Calculated properties

## non-crystalline InGaZnO4 formed by cooling at 270 kelvin per picosecond, Ga atom (neighbours O at 1.81, 1.87, 1.89 and 1.90 Å; nearest metal Ga at 2.97 Å; 2.11 Å from the defect) at an O vacancy (charge +2; the missing O was bonded to 2 In and 1 Ga; nearest metals Ga at 2.1 Å, In at 2.4 Å, In at 2.8 Å, Ga at 3.5 Å and In at 3.8 Å)
r2SCAN ΔSCF results
remark: not checked against measurements; a learned potential made the glass; includes a lasting rearrangement of the glass; without the cell's charged background, about 0.2 eV higher per unit of positive charge
XPS chemical shift ΔEb of the Ga 2p level relative to its mean in the defect-free film: 0.63 eV